Calculated properties

detailed balance with unit sticking on r²SCAN+rVV10//rev-vdW-DF2 gives adsorbed SiF2 on Mo(321) (remark: the same calculation in rev-vdW-DF2 missed its lab check on binding energies) a log10 k_des(200 °C) in s⁻¹ of -19.8, a log10 k_des(300 °C) in s⁻¹ of -13.5 and a log10 k_des(400 °C) in s⁻¹ of -9.0.
detailed balance with unit sticking on rev-vdW-DF2 predicts that Hacac* on Ru(10-11) (Hacac: acetylacetone (enol)) (remark: this method missed its lab check on binding energies) has a log10 k_des(200 °C) in s⁻¹ of -3.0, a log10 k_des(300 °C) in s⁻¹ of 1.0 and a log10 k_des(400 °C) in s⁻¹ of 3.7.